Relaxed structures from a DFT study of the reaction O-SiH3* + OH → O-SiH2(OH)* + H (ligand's substitution by a radical; following O-H* + SiH3(NiPr2) → O-SiH3* + HNiPr2; the grafted Si is bonded to one O of the surface) on α-cristobalite SiO2(101) with 4.9 single silanols per nm²

They can include metastable forms, forms that only their symmetry keeps from distorting, and reference structures, such as a clean host or a free molecule. Many lattices were held, and may come from another functional. Learned potentials proposed many of the starting structures, and made any amorphous part.

A slab (19 H, 65 O and 33 Si atoms, net moment 1 μB), relaxed in r2SCAN+rVV10 with the first 40 atoms held:
117
Lattice="12.8567 0 0 -2.0524 12.6918 0 0 0 22.5" pbc="T T F"
H 7.08 2.814 6
H 3.353 5.987 6
H -0.375 9.16 6
H 8.755 12.333 6
H 1.73 0.184 6.474
H 10.859 3.357 6.474
H 7.132 6.53 6.474
H 3.405 9.703 6.474
O 5.86 1.102 7.332
O 2.133 4.275 7.332
O 11.262 7.448 7.332
O 7.535 10.621 7.332
Si 6.589 2.542 7.355
Si 2.862 5.715 7.355
Si -0.866 8.888 7.355
Si 8.264 12.061 7.355
Si 2.254 0.295 7.843
O 9.267 0.518 7.774
Si 11.383 3.467 7.843
O 5.539 3.691 7.774
Si 7.656 6.64 7.843
O 1.812 6.864 7.774
Si 3.929 9.813 7.843
O 10.941 10.037 7.774
O 0 2.816 7.898
O 9.129 5.989 7.898
O 5.402 9.162 7.898
O 1.675 12.335 7.898
Si 5.232 0.017 8.345
O 2.383 1.84 8.29
Si 1.505 3.19 8.345
O 11.512 5.013 8.29
Si 10.634 6.363 8.345
O 7.785 8.186 8.29
Si 6.907 9.536 8.345
O 4.058 11.358 8.29
O 7.806 2.577 8.414
O 4.078 5.75 8.414
O 0.351 8.923 8.414
O 9.481 12.096 8.414
Si 9.105 1.719 8.847
Si 10.775 11.236 8.838
O 10.408 2.674 8.865
Si 5.38 4.894 8.852
O 6.682 5.85 8.865
Si 1.649 8.066 8.852
O 2.954 9.02 8.866
O -0.774 12.188 8.868
O 5.265 0.631 9.841
O 1.55 3.813 9.833
O 10.656 7.014 9.823
O 6.957 10.18 9.822
O 8.904 1.128 10.335
O 10.533 10.611 10.306
O 5.205 4.326 10.352
O 1.44 7.506 10.354
Si 4.659 0.389 11.317
O 0.11 2.187 11.304
Si 0.93 3.578 11.302
O 9.298 5.344 11.292
Si 10.057 6.771 11.299
O 5.545 8.515 11.264
Si 6.336 9.926 11.283
O 1.825 11.663 11.319
O -0.07 4.795 11.644
O 5.309 11.124 11.632
O 3.655 1.597 11.681
O 9.042 7.97 11.681
Si 9.479 1.33 11.836
Si -1.733 10.832 11.787
Si 5.747 4.522 11.869
Si 1.995 7.676 11.867
O -0.277 10.147 11.912
O 10.937 0.661 11.984
O 7.218 3.887 12.048
O 3.471 7.042 11.99
O -1.555 12.398 12.116
O 9.618 2.893 12.207
Si 12.471 1.044 12.336
O 5.861 6.084 12.273
O 2.119 9.233 12.301
Si 1.221 10.575 12.347
O 5.841 0.389 12.426
O 2.108 3.579 12.409
Si 8.757 4.255 12.37
O 11.258 6.807 12.38
Si 4.996 7.441 12.351
O 7.511 9.949 12.394
O 8.455 0.574 12.839
Si 3.442 2.755 12.8
O 4.723 3.742 12.842
Si -0.304 5.927 12.776
Si 8.844 9.124 12.805
Si 5.138 12.26 12.772
O 0.992 6.893 12.865
O 10.118 10.135 12.852
O 1.24 11.209 13.831
O -0.201 1.574 13.856
O 8.882 4.845 13.874
O 5.192 8.034 13.852
H 4.878 8.927 14.037
H 9.772 5.006 14.214
O -0.68 5.247 14.205
O 4.96 11.521 14.215
O 3.169 2.13 14.27
O 8.727 8.54 14.307
H 0.246 0.949 14.449
H -0.193 4.462 14.476
H 8 7.937 14.496
H -0.844 8.705 14.463
H 3.909 1.735 14.737
H -1.722 11.11 14.816
H 5.616 11.717 14.887
O -1.094 11.79 15.09
Si 0.48 11.343 15.267
H 0.576 10.05 15.977
H 1.123 12.433 16.02

A slab (19 H, 65 O and 33 Si atoms, net moment 1 μB), relaxed in r2SCAN+rVV10 with the first 40 atoms held:
117
Lattice="12.8567 0 0 -2.0524 12.6918 0 0 0 22.5" pbc="T T F"
H 7.08 2.814 6
H 3.353 5.987 6
H -0.375 9.16 6
H 8.755 12.333 6
H 1.73 0.184 6.474
H 10.859 3.357 6.474
H 7.132 6.53 6.474
H 3.405 9.703 6.474
O 5.86 1.102 7.332
O 2.133 4.275 7.332
O 11.262 7.448 7.332
O 7.535 10.621 7.332
Si 6.589 2.542 7.355
Si 2.862 5.715 7.355
Si -0.866 8.888 7.355
Si 8.264 12.061 7.355
Si 2.254 0.295 7.843
O 9.267 0.518 7.774
Si 11.383 3.467 7.843
O 5.539 3.691 7.774
Si 7.656 6.64 7.843
O 1.812 6.864 7.774
Si 3.929 9.813 7.843
O 10.941 10.037 7.774
O 0 2.816 7.898
O 9.129 5.989 7.898
O 5.402 9.162 7.898
O 1.675 12.335 7.898
Si 5.232 0.017 8.345
O 2.383 1.84 8.29
Si 1.505 3.19 8.345
O 11.512 5.013 8.29
Si 10.634 6.363 8.345
O 7.785 8.186 8.29
Si 6.907 9.536 8.345
O 4.058 11.358 8.29
O 7.806 2.577 8.414
O 4.078 5.75 8.414
O 0.351 8.923 8.414
O 9.481 12.096 8.414
Si 9.105 1.72 8.847
Si 10.774 11.236 8.838
O 10.408 2.674 8.865
Si 5.38 4.894 8.852
O 6.682 5.85 8.865
Si 1.649 8.066 8.853
O 2.954 9.02 8.866
O -0.774 12.187 8.869
O 5.264 0.629 9.843
O 1.554 3.812 9.834
O 10.656 7.012 9.825
O 6.952 10.177 9.823
O 8.904 1.13 10.335
O 10.527 10.609 10.306
O 5.205 4.326 10.352
O 1.444 7.508 10.356
Si 4.652 0.387 11.316
O 0.101 2.19 11.295
Si 0.927 3.577 11.299
O 9.286 5.351 11.298
Si 10.054 6.774 11.301
O 5.539 8.519 11.277
Si 6.332 9.929 11.286
O 1.814 11.663 11.311
O -0.07 4.799 11.634
O 5.306 11.129 11.632
O 3.649 1.597 11.677
O 9.045 7.979 11.68
Si 9.473 1.337 11.836
Si -1.741 10.833 11.787
Si 5.742 4.523 11.87
Si 1.989 7.68 11.873
O -0.287 10.142 11.912
O 10.93 0.665 11.991
O 3.466 7.049 12.008
O 7.213 3.888 12.056
O -1.563 12.4 12.11
O 9.615 2.9 12.205
Si 12.466 1.049 12.332
O 5.855 6.084 12.273
O 2.11 9.238 12.307
Si 1.209 10.578 12.343
O 5.829 0.381 12.432
O 2.097 3.571 12.415
Si 8.751 4.259 12.375
O 11.252 6.803 12.386
Si 4.993 7.442 12.363
O 7.509 9.958 12.393
O 8.444 0.586 12.838
Si 3.436 2.752 12.799
O 4.714 3.743 12.84
Si -0.308 5.924 12.774
Si 8.839 9.129 12.806
Si 5.134 12.263 12.773
O 0.981 6.898 12.866
O 10.115 10.139 12.86
O -0.198 1.585 13.848
O 1.214 11.225 13.822
O 8.878 4.844 13.881
O 5.205 8.026 13.866
H 4.893 8.918 14.062
H 9.769 5.002 14.22
O -0.674 5.232 14.199
O 4.976 11.52 14.217
O 3.179 2.12 14.271
O 8.709 8.543 14.306
H 0.25 0.96 14.441
H -0.199 4.432 14.448
H 7.953 7.977 14.494
H 3.937 1.751 14.731
H -1.786 11.174 14.786
H 5.612 11.758 14.896
O -1.132 11.827 15.067
Si 0.423 11.317 15.246
H 3.054 9.64 15.454
H 0.437 9.981 15.882
H 1.092 12.344 16.06

A slab (19 H, 65 O and 33 Si atoms, net moment 1 μB), relaxed in r2SCAN+rVV10 with the first 40 atoms held:
117
Lattice="12.8567 0 0 -2.0524 12.6918 0 0 0 22.5" pbc="T T F"
H 7.08 2.814 6
H 3.353 5.987 6
H -0.375 9.16 6
H 8.755 12.333 6
H 1.73 0.184 6.474
H 10.859 3.357 6.474
H 7.132 6.53 6.474
H 3.405 9.703 6.474
O 5.86 1.102 7.332
O 2.133 4.275 7.332
O 11.262 7.448 7.332
O 7.535 10.621 7.332
Si 6.589 2.542 7.355
Si 2.862 5.715 7.355
Si -0.866 8.888 7.355
Si 8.264 12.061 7.355
Si 2.254 0.295 7.843
O 9.267 0.518 7.774
Si 11.383 3.467 7.843
O 5.539 3.691 7.774
Si 7.656 6.64 7.843
O 1.812 6.864 7.774
Si 3.929 9.813 7.843
O 10.941 10.037 7.774
O 0 2.816 7.898
O 9.129 5.989 7.898
O 5.402 9.162 7.898
O 1.675 12.335 7.898
Si 5.232 0.017 8.345
O 2.383 1.84 8.29
Si 1.505 3.19 8.345
O 11.512 5.013 8.29
Si 10.634 6.363 8.345
O 7.785 8.186 8.29
Si 6.907 9.536 8.345
O 4.058 11.358 8.29
O 7.806 2.577 8.414
O 4.078 5.75 8.414
O 0.351 8.923 8.414
O 9.481 12.096 8.414
Si 9.105 1.72 8.846
Si 10.774 11.236 8.838
O 10.409 2.674 8.865
Si 5.38 4.894 8.851
O 6.681 5.851 8.864
Si 1.65 8.066 8.854
O 2.954 9.02 8.866
O -0.775 12.186 8.869
O 5.267 0.628 9.843
O 1.555 3.808 9.835
O 10.656 7.013 9.824
O 6.949 10.177 9.824
O 8.903 1.129 10.334
O 10.523 10.609 10.305
O 5.208 4.321 10.35
O 1.448 7.509 10.359
Si 4.652 0.39 11.316
O 0.099 2.192 11.3
Si 0.928 3.577 11.302
O 9.279 5.356 11.296
Si 10.052 6.777 11.3
O 5.536 8.526 11.286
Si 6.331 9.935 11.29
O 1.811 11.667 11.312
O -0.067 4.802 11.634
O 5.31 11.138 11.639
O 3.65 1.602 11.672
O 9.046 7.985 11.679
Si 9.474 1.339 11.833
Si -1.742 10.834 11.784
Si 5.744 4.521 11.868
Si 1.989 7.683 11.876
O -0.289 10.142 11.907
O 10.929 0.663 11.988
O 3.466 7.055 12.02
O 7.214 3.885 12.059
O -1.563 12.401 12.107
O 9.62 2.904 12.197
Si 12.464 1.048 12.332
O 5.859 6.085 12.263
O 2.107 9.243 12.309
Si 1.204 10.582 12.343
O 5.824 0.384 12.436
O 2.096 3.569 12.422
Si 8.752 4.26 12.373
O 11.249 6.802 12.385
Si 4.996 7.441 12.366
O 7.512 9.965 12.395
O 8.444 0.595 12.838
Si 3.438 2.752 12.799
O 4.713 3.747 12.838
Si -0.31 5.925 12.773
Si 8.84 9.133 12.806
Si 5.133 12.274 12.78
O 0.978 6.902 12.868
O 10.117 10.143 12.862
O 1.199 11.232 13.822
O -0.203 1.578 13.851
O 8.885 4.842 13.88
O 5.22 8.013 13.874
H 4.867 8.884 14.09
H 9.778 4.996 14.216
O -0.68 5.231 14.197
O 4.969 11.555 14.235
O 3.191 2.111 14.269
O 8.711 8.546 14.306
H 0.226 0.941 14.446
H -0.199 4.436 14.45
H 7.962 7.97 14.49
H 3.948 1.704 14.699
H 11.047 11.142 14.736
H 5.68 11.711 14.861
O -1.17 11.792 15.053
H 2.906 9.232 15.182
Si 0.39 11.3 15.238
H 0.417 9.957 15.857
H 1.035 12.328 16.07

A slab (19 H, 65 O and 33 Si atoms, net moment 1 μB), relaxed in r2SCAN+rVV10 with the first 40 atoms held:
117
Lattice="12.8567 0 0 -2.0524 12.6918 0 0 0 22.5" pbc="T T F"
H 7.08 2.814 6
H 3.353 5.987 6
H -0.375 9.16 6
H 8.755 12.333 6
H 1.73 0.184 6.474
H 10.859 3.357 6.474
H 7.132 6.53 6.474
H 3.405 9.703 6.474
O 5.86 1.102 7.332
O 2.133 4.275 7.332
O 11.262 7.448 7.332
O 7.535 10.621 7.332
Si 6.589 2.542 7.355
Si 2.862 5.715 7.355
Si -0.866 8.888 7.355
Si 8.264 12.061 7.355
Si 2.254 0.295 7.843
O 9.267 0.518 7.774
Si 11.383 3.467 7.843
O 5.539 3.691 7.774
Si 7.656 6.64 7.843
O 1.812 6.864 7.774
Si 3.929 9.813 7.843
O 10.941 10.037 7.774
O 0 2.816 7.898
O 9.129 5.989 7.898
O 5.402 9.162 7.898
O 1.675 12.335 7.898
Si 5.232 0.017 8.345
O 2.383 1.84 8.29
Si 1.505 3.19 8.345
O 11.512 5.013 8.29
Si 10.634 6.363 8.345
O 7.785 8.186 8.29
Si 6.907 9.536 8.345
O 4.058 11.358 8.29
O 7.806 2.577 8.414
O 4.078 5.75 8.414
O 0.351 8.923 8.414
O 9.481 12.096 8.414
Si 9.105 1.72 8.847
Si 10.775 11.236 8.838
O 10.409 2.674 8.865
Si 5.38 4.895 8.852
O 6.682 5.851 8.865
Si 1.648 8.066 8.852
O 2.954 9.018 8.867
O -0.775 12.188 8.869
O 5.262 0.625 9.845
O 1.553 3.811 9.834
O 10.66 7.014 9.823
O 6.955 10.172 9.826
O 8.905 1.133 10.337
O 10.534 10.608 10.305
O 5.207 4.332 10.356
O 1.433 7.506 10.353
Si 4.652 0.384 11.32
O 0.103 2.185 11.299
Si 0.927 3.574 11.3
O 9.287 5.343 11.28
Si 10.051 6.768 11.295
O 5.527 8.52 11.273
Si 6.33 9.924 11.288
O 1.813 11.66 11.321
O -0.075 4.793 11.634
O 5.312 11.132 11.631
O 3.652 1.597 11.68
O 9.038 7.969 11.674
Si 9.473 1.337 11.839
Si -1.739 10.832 11.789
Si 5.74 4.53 11.874
Si 1.983 7.672 11.867
O -0.286 10.143 11.924
O 10.931 0.666 11.993
O 3.457 7.034 11.99
O 7.212 3.897 12.063
O -1.561 12.399 12.113
O 9.612 2.9 12.213
Si 12.467 1.046 12.336
O 5.85 6.091 12.284
O 2.11 9.228 12.304
O 5.828 0.378 12.436
O 2.097 3.571 12.415
Si 8.753 4.263 12.37
O 11.244 6.794 12.386
Si 4.977 7.445 12.359
O 7.501 9.938 12.404
Si 1.213 10.571 12.353
O 8.445 0.583 12.84
Si 3.437 2.754 12.8
O 4.713 3.747 12.842
Si -0.313 5.917 12.773
Si 8.841 9.118 12.803
O 10.105 10.14 12.849
Si 5.135 12.263 12.776
O 0.975 6.892 12.864
O 1.241 11.206 13.836
O -0.197 1.578 13.854
O 8.893 4.871 13.868
O 5.153 8.04 13.861
H 4.859 8.942 14.034
H 9.788 5 14.207
O -0.68 5.225 14.198
O 4.968 11.529 14.224
O 3.179 2.124 14.272
O 8.741 8.525 14.303
H 0.249 0.951 14.445
H -0.201 4.427 14.448
H 8.071 7.857 14.478
H -0.849 8.715 14.474
H 3.936 1.756 14.735
H -1.729 11.131 14.832
H 5.682 11.666 14.852
O -1.098 11.817 15.083
Si 0.476 11.368 15.267
H 0.561 10.087 16
H 1.118 12.469 16.002

A slab (19 H, 65 O and 33 Si atoms, net moment 1 μB), relaxed in r2SCAN+rVV10 with the first 40 atoms held:
117
Lattice="12.8567 0 0 -2.0524 12.6918 0 0 0 22.5" pbc="T T F"
H 7.08 2.814 6
H 3.353 5.987 6
H -0.375 9.16 6
H 8.755 12.333 6
H 1.73 0.184 6.474
H 10.859 3.357 6.474
H 7.132 6.53 6.474
H 3.405 9.703 6.474
O 5.86 1.102 7.332
O 2.133 4.275 7.332
O 11.262 7.448 7.332
O 7.535 10.621 7.332
Si 6.589 2.542 7.355
Si 2.862 5.715 7.355
Si -0.866 8.888 7.355
Si 8.264 12.061 7.355
Si 2.254 0.295 7.843
O 9.267 0.518 7.774
Si 11.383 3.467 7.843
O 5.539 3.691 7.774
Si 7.656 6.64 7.843
O 1.812 6.864 7.774
Si 3.929 9.813 7.843
O 10.941 10.037 7.774
O 0 2.816 7.898
O 9.129 5.989 7.898
O 5.402 9.162 7.898
O 1.675 12.335 7.898
Si 5.232 0.017 8.345
O 2.383 1.84 8.29
Si 1.505 3.19 8.345
O 11.512 5.013 8.29
Si 10.634 6.363 8.345
O 7.785 8.186 8.29
Si 6.907 9.536 8.345
O 4.058 11.358 8.29
O 7.806 2.577 8.414
O 4.078 5.75 8.414
O 0.351 8.923 8.414
O 9.481 12.096 8.414
Si 10.774 11.237 8.847
Si 9.109 1.72 8.851
O 10.409 2.677 8.865
Si 5.379 4.893 8.854
O 6.681 5.849 8.864
Si 1.651 8.065 8.856
O 2.952 9.023 8.866
O -0.772 12.185 8.869
O 5.237 0.626 9.843
O 1.54 3.827 9.826
O 10.675 7.011 9.819
O 6.929 10.183 9.823
O 10.502 10.658 10.328
O 8.94 1.141 10.35
O 5.199 4.319 10.354
O 1.47 7.493 10.358
O 0.166 2.101 11.239
O 9.247 5.306 11.204
O 5.506 8.492 11.229
Si 4.62 0.396 11.316
Si 0.901 3.545 11.277
Si 10.016 6.73 11.257
Si 6.289 9.908 11.273
O 1.793 11.665 11.345
O -0.15 4.721 11.629
O 8.979 7.916 11.608
O 3.611 1.6 11.677
O 5.266 11.099 11.655
Si 11.062 10.805 11.836
Si 9.457 1.346 11.874
Si 5.703 4.521 11.883
Si 1.954 7.667 11.895
O -0.326 10.142 11.903
O 10.928 0.729 12.103
O 7.178 3.904 12.103
O 3.437 7.075 12.117
O 9.565 2.908 12.263
O 5.823 6.085 12.27
O 2.047 9.224 12.324
O -1.626 12.355 12.26
O 5.82 0.433 12.404
Si 12.483 1.064 12.37
O 2.063 3.592 12.399
Si 8.723 4.282 12.354
O 11.181 6.746 12.38
Si 4.981 7.458 12.372
O 7.462 9.924 12.387
Si 1.16 10.572 12.359
O 8.415 0.56 12.827
Si 3.387 2.751 12.805
O 4.668 3.74 12.847
Si -0.367 5.869 12.754
O 0.921 6.844 12.832
Si 8.766 9.041 12.754
O 10.054 10.019 12.833
Si 5.089 12.265 12.761
O -0.149 1.733 13.838
O 8.938 4.988 13.81
O 5.19 8.16 13.83
O 1.126 11.191 13.84
H 0.754 1.7 14.186
H 9.839 4.939 14.162
O -0.739 5.185 14.185
H 6.09 8.112 14.184
O 8.408 8.328 14.174
O 4.824 11.627 14.241
O 3.042 2.118 14.251
H 8.764 7.444 14.326
H -0.319 4.343 14.399
H 4.996 10.685 14.363
H -0.688 8.752 14.499
H 3.686 1.529 14.696
H 3.419 12.643 15.181
Si 1.558 11.474 15.381
O 4.557 0.127 15.46
H 2.293 10.301 15.898
H 0.342 11.78 16.151

A slab (19 H, 65 O and 33 Si atoms, net moment 1 μB), relaxed in r2SCAN+rVV10 with the first 40 atoms held:
117
Lattice="12.8567 0 0 -2.0524 12.6918 0 0 0 22.5" pbc="T T F"
H 7.08 2.814 6
H 3.353 5.987 6
H -0.375 9.16 6
H 8.755 12.333 6
H 1.73 0.184 6.474
H 10.859 3.357 6.474
H 7.132 6.53 6.474
H 3.405 9.703 6.474
O 5.86 1.102 7.332
O 2.133 4.275 7.332
O 11.262 7.448 7.332
O 7.535 10.621 7.332
Si 6.589 2.542 7.355
Si 2.862 5.715 7.355
Si -0.866 8.888 7.355
Si 8.264 12.061 7.355
Si 2.254 0.295 7.843
O 9.267 0.518 7.774
Si 11.383 3.467 7.843
O 5.539 3.691 7.774
Si 7.656 6.64 7.843
O 1.812 6.864 7.774
Si 3.929 9.813 7.843
O 10.941 10.037 7.774
O 0 2.816 7.898
O 9.129 5.989 7.898
O 5.402 9.162 7.898
O 1.675 12.335 7.898
Si 5.232 0.017 8.345
O 2.383 1.84 8.29
Si 1.505 3.19 8.345
O 11.512 5.013 8.29
Si 10.634 6.363 8.345
O 7.785 8.186 8.29
Si 6.907 9.536 8.345
O 4.058 11.358 8.29
O 7.806 2.577 8.414
O 4.078 5.75 8.414
O 0.351 8.923 8.414
O 9.481 12.096 8.414
Si 9.105 1.719 8.85
Si 5.383 4.897 8.843
Si 10.773 11.237 8.847
O 10.409 2.673 8.865
O 6.682 5.852 8.864
Si 1.65 8.066 8.856
O 2.953 9.022 8.865
O -0.773 12.186 8.869
O 1.548 3.791 9.845
O 10.688 7.019 9.815
O 6.946 10.194 9.814
O 5.233 0.613 9.852
O 8.889 1.148 10.341
O 5.221 4.319 10.341
O 10.509 10.647 10.325
O 1.469 7.495 10.36
O 9.307 5.283 11.193
O 5.481 8.527 11.197
Si 4.642 0.379 11.338
O 0.145 2.092 11.282
Si 0.913 3.514 11.301
Si 10.042 6.724 11.257
Si 6.286 9.932 11.257
O 1.776 11.671 11.369
O -0.114 4.713 11.645
O 8.979 7.883 11.611
O 5.28 11.136 11.619
O 3.65 1.606 11.709
Si 5.759 4.57 11.847
Si 11.048 10.784 11.841
Si 9.44 1.324 11.854
Si 1.963 7.673 11.894
O -0.336 10.13 11.931
O 10.902 0.662 11.988
O 7.217 3.93 12.088
O 3.448 7.074 12.097
O 5.871 6.136 12.211
O 9.595 2.884 12.253
Si 8.773 4.268 12.345
Si 4.987 7.484 12.34
O 2.046 9.229 12.329
O -1.652 12.33 12.287
O 5.828 0.401 12.433
Si 12.428 1.028 12.372
O 2.078 3.539 12.433
O 11.212 6.749 12.375
O 7.454 9.904 12.372
Si 1.151 10.573 12.382
Si 8.75 9.016 12.747
O 8.41 0.577 12.841
Si 3.466 2.798 12.783
O 4.709 3.823 12.82
Si -0.345 5.865 12.761
O 0.945 6.839 12.84
O 10.041 9.989 12.827
Si 5.11 12.243 12.797
O 12.581 1.679 13.846
O 8.984 4.973 13.801
O 5.177 8.169 13.806
O 1.151 11.192 13.872
H 6.084 8.202 14.145
H 9.887 4.935 14.151
O -0.723 5.179 14.19
O 8.38 8.303 14.163
O 4.983 11.547 14.248
O 3.36 2.217 14.316
H 8.72 7.412 14.309
H 4.773 10.608 14.284
H -0.326 4.322 14.389
H 0.283 1.16 14.463
H 4.164 2.325 14.833
H 2.332 1.008 14.963
H 0.364 8.511 14.961
O 1.689 0.301 15.188
H -0.962 10.579 15.193
Si 0.221 11.461 15.193
H 1.091 11.233 16.365

A slab (19 H, 65 O and 33 Si atoms, net moment 1 μB), relaxed in r2SCAN+rVV10 with the first 40 atoms held:
117
Lattice="12.8567 0 0 -2.0524 12.6918 0 0 0 22.5" pbc="T T F"
H 7.08 2.814 6
H 3.353 5.987 6
H -0.375 9.16 6
H 8.755 12.333 6
H 1.73 0.184 6.474
H 10.859 3.357 6.474
H 7.132 6.53 6.474
H 3.405 9.703 6.474
O 5.86 1.102 7.332
O 2.133 4.275 7.332
O 11.262 7.448 7.332
O 7.535 10.621 7.332
Si 6.589 2.542 7.355
Si 2.862 5.715 7.355
Si -0.866 8.888 7.355
Si 8.264 12.061 7.355
Si 2.254 0.295 7.843
O 9.267 0.518 7.774
Si 11.383 3.467 7.843
O 5.539 3.691 7.774
Si 7.656 6.64 7.843
O 1.812 6.864 7.774
Si 3.929 9.813 7.843
O 10.941 10.037 7.774
O 0 2.816 7.898
O 9.129 5.989 7.898
O 5.402 9.162 7.898
O 1.675 12.335 7.898
Si 5.232 0.017 8.345
O 2.383 1.84 8.29
Si 1.505 3.19 8.345
O 11.512 5.013 8.29
Si 10.634 6.363 8.345
O 7.785 8.186 8.29
Si 6.907 9.536 8.345
O 4.058 11.358 8.29
O 7.806 2.577 8.414
O 4.078 5.75 8.414
O 0.351 8.923 8.414
O 9.481 12.096 8.414
Si 9.105 1.72 8.845
Si 10.774 11.236 8.839
O 10.408 2.674 8.864
Si 5.38 4.893 8.851
O 6.681 5.851 8.864
Si 1.65 8.066 8.854
O 2.954 9.02 8.866
O -0.775 12.187 8.869
O 5.265 0.632 9.842
O 1.559 3.813 9.832
O 10.658 7.013 9.824
O 6.941 10.175 9.826
O 8.908 1.127 10.332
O 5.207 4.313 10.347
O 10.528 10.613 10.308
O 1.447 7.508 10.358
Si 4.657 0.389 11.316
O 0.114 2.18 11.285
Si 0.933 3.572 11.297
O 9.28 5.355 11.291
Si 10.054 6.774 11.301
O 5.538 8.526 11.297
Si 6.332 9.935 11.296
O 1.827 11.659 11.311
O -0.071 4.788 11.633
O 3.646 1.592 11.679
O 9.05 7.982 11.683
O 5.314 11.138 11.654
Si 9.483 1.341 11.83
Si -1.735 10.831 11.788
Si 5.749 4.514 11.862
Si 1.991 7.674 11.875
O -0.279 10.143 11.907
O 10.939 0.665 11.985
O 7.219 3.876 12.049
O 3.469 7.044 12.011
O -1.557 12.397 12.12
O 9.631 2.906 12.189
Si 12.474 1.048 12.328
O 5.866 6.078 12.25
O 2.112 9.232 12.316
Si 1.216 10.577 12.341
O 5.833 0.395 12.431
O 2.1 3.568 12.416
Si 8.756 4.257 12.366
O 11.252 6.792 12.387
Si 4.998 7.43 12.365
O 7.52 9.967 12.392
O 8.454 0.601 12.837
Si 3.441 2.751 12.799
O 4.72 3.741 12.836
Si -0.307 5.913 12.773
Si 8.845 9.132 12.808
Si 5.139 12.285 12.784
O 0.982 6.889 12.864
O 10.126 10.134 12.864
O -0.194 1.594 13.842
O 1.22 11.231 13.817
O 8.883 4.835 13.874
O 5.214 7.98 13.881
H 4.81 8.822 14.125
H 9.773 4.998 14.213
O -0.669 5.218 14.198
O 3.191 2.12 14.273
O 8.704 8.547 14.308
O 4.966 11.594 14.251
H 0.267 0.98 14.436
H -0.203 4.408 14.432
H 7.934 7.998 14.494
H 3.958 1.776 14.738
H -1.767 11.215 14.796
H 5.69 11.727 14.868
O -1.108 11.86 15.084
Si 0.443 11.328 15.248
H 3.175 9.661 15.272
H 0.446 9.99 15.879
H 1.134 12.339 16.064

A slab (18 H, 65 O and 33 Si atoms), relaxed in r2SCAN+rVV10 with the first 40 atoms held:
116
Lattice="12.8567 0 0 -2.0524 12.6918 0 0 0 22.5" pbc="T T F"
H 7.08 2.814 6
H 3.353 5.987 6
H -0.375 9.16 6
H 8.755 12.333 6
H 1.73 0.184 6.474
H 10.859 3.357 6.474
H 7.132 6.53 6.474
H 3.405 9.703 6.474
O 5.86 1.102 7.332
O 2.133 4.275 7.332
O 11.262 7.448 7.332
O 7.535 10.621 7.332
Si 6.589 2.542 7.355
Si 2.862 5.715 7.355
Si -0.866 8.888 7.355
Si 8.264 12.061 7.355
Si 2.254 0.295 7.843
O 9.267 0.518 7.774
Si 11.383 3.467 7.843
O 5.539 3.691 7.774
Si 7.656 6.64 7.843
O 1.812 6.864 7.774
Si 3.929 9.813 7.843
O 10.941 10.037 7.774
O 0 2.816 7.898
O 9.129 5.989 7.898
O 5.402 9.162 7.898
O 1.675 12.335 7.898
Si 5.232 0.017 8.345
O 2.383 1.84 8.29
Si 1.505 3.19 8.345
O 11.512 5.013 8.29
Si 10.634 6.363 8.345
O 7.785 8.186 8.29
Si 6.907 9.536 8.345
O 4.058 11.358 8.29
O 7.806 2.577 8.414
O 4.078 5.75 8.414
O 0.351 8.923 8.414
O 9.481 12.096 8.414
Si 10.773 11.237 8.847
Si 9.109 1.72 8.852
O 10.409 2.677 8.865
Si 5.38 4.893 8.854
O 6.681 5.849 8.864
Si 1.651 8.065 8.855
O 2.953 9.022 8.867
O -0.772 12.184 8.869
O 5.233 0.626 9.842
O 1.543 3.829 9.825
O 10.678 7.013 9.818
O 6.928 10.183 9.824
O 10.499 10.657 10.327
O 8.94 1.146 10.354
O 5.201 4.324 10.356
O 1.465 7.488 10.354
O 0.173 2.1 11.239
O 9.248 5.307 11.2
O 5.496 8.501 11.23
Si 4.619 0.404 11.318
Si 0.903 3.547 11.275
Si 10.016 6.732 11.255
Si 6.287 9.913 11.274
O 1.791 11.675 11.364
O -0.154 4.721 11.619
O 8.977 7.915 11.603
O 3.613 1.613 11.675
O 5.269 11.109 11.656
Si 11.058 10.803 11.836
Si 9.458 1.353 11.876
Si 5.702 4.531 11.885
Si 1.948 7.667 11.892
O -0.329 10.141 11.897
O 10.929 0.737 12.105
O 7.177 3.916 12.11
O 3.431 7.074 12.113
O 9.564 2.915 12.269
O 5.823 6.096 12.27
O 2.043 9.224 12.315
O -1.63 12.353 12.264
O 5.827 0.449 12.398
Si 12.485 1.065 12.371
O 2.062 3.602 12.4
Si 8.724 4.29 12.355
O 11.178 6.745 12.38
Si 4.972 7.465 12.37
O 7.46 9.923 12.388
Si 1.154 10.571 12.363
Si -0.371 5.865 12.747
O 8.42 0.566 12.833
Si 3.387 2.762 12.805
O 4.665 3.755 12.848
O 0.914 6.845 12.829
Si 8.764 9.038 12.752
O 10.053 10.015 12.833
Si 5.091 12.276 12.76
O -0.145 1.739 13.837
O 8.945 5.006 13.806
O 5.175 8.169 13.828
O 1.107 11.164 13.852
H 0.759 1.707 14.183
O 3.045 2.125 14.25
H 9.846 4.95 14.158
O -0.742 5.172 14.173
H 6.073 8.12 14.187
O 8.41 8.316 14.167
O 4.817 11.637 14.239
H 8.737 7.415 14.293
H -0.329 4.325 14.377
H 4.975 10.693 14.357
H 3.69 1.533 14.689
H 3.413 12.616 15.145
O 4.556 0.132 15.425
Si 1.515 11.509 15.387
H 2.192 10.336 15.976
H 0.294 11.903 16.111
